DFT results

According to LAK on r²SCAN geometries, a Zn atom (bonded to 4 O; 3.82 Å from the defect) at interstitial H (charge +1; as a hydroxyl; nearest metals Zn at 2.3 Å, Zn at 2.4 Å, Zn at 2.4 Å, Zn at 2.6 Å and Zn at 2.6 Å) in amorphous In-Zn oxide (In:Zn = 1:3) (remark: such values missed their lab check; a learned potential made the glass; the sign means little, as η is near 1) has a ⁶⁷Zn quadrupole coupling C_Q (eQV_zz/h) of 18.0 MHz.
At the HSE06+D3(BJ)//r²SCAN+rVV10 level, Sb_1/α-Al2O3(0001) (adatom on the bare support) (unreacted with the surface) (remark: the same calculation in r2SCAN+rVV10 missed its lab check) shows a −E_ads, relative to the free atom (positive for stable adsorption) of 1.18 eV.